| Formula | Symmetry | System | Theory | Remark | Result |
|---|---|---|---|---|---|
| As3Ga2PSiZn | Cm | - | PBEsol | - | V/N 21.3 Å3/atom |
| Ti3Nb2Pd | P4/mmm | - | PBEsol | - | resistivity–mean free path product in the basal plane 5.790 10⁻¹⁶ Ω m²; ρλ product along [001] 21.49 10⁻¹⁶ Ω m²; Poisson's ratio (Hill) 0.376; longitudinal sound speed in the polycrystalline material 5.318 km/s; S-wave velocity of the polycrystalline material 2.368 km/s; Debye temperature ΘD from the average sound velocity 314.2 K |
| Bi4Gd4Pd3Pt | P-43m | - | PBEsol | - | formation enthalpy -0.98 eV atom⁻¹ |
| Ge3RuY | I4mm | - | PBEsol | - | V/N 18.6 Å3/atom |
| CuNiPtW | I-4m2 | - | r²SCAN+rVV10 | - | calculated energy band gap 0.00 eV |
| FI2KSn | P2_1/m | - | MS-PBEl | - | calculated energy band gap 2.82 eV |
| AuNPdSr2 | P4/mmm | - | PBEsol | - | lowest optical-branch frequency at the BZ center (negative for an imaginary mode) -95.22 cm-1 |
| S4Sc4SeTe | C2/m | - | r²SCAN+rVV10 | doubtful: it includes the strain energy of another functional's geometry | formation enthalpy -2.05 eV atom⁻¹ |
| rocksalt indium monoselenide | - | under biaxial strain of +2.25% in the (001) plane, other dimensions fixed | PBEsol | - | N(E) within ~0.2 eV of EF 0.500 states/eV per atom; avg. Fermi velocity vF 8.330 10⁵ m/s; strain-induced change in total energy 9.738 meV per atom; half-trace of the in-plane stress tensor (compression negative) 2.524 GPa |
| Au4O3 | I4_1/amd | - | HSE06 | - | formation enthalpy 0.27 eV atom⁻¹ |
| AgCuPt | P3m1 | - | r2SCAN | - | resistivity–mean free path product in the basal plane 7.805 10⁻¹⁶ Ω m²; ρλ product along [001] 13.67 10⁻¹⁶ Ω m² |
| Al5AsN2Sb2 | Cm | - | SCAN+rVV10 | doubtful: it includes the strain energy of another functional's geometry | formation enthalpy -0.52 eV atom⁻¹ |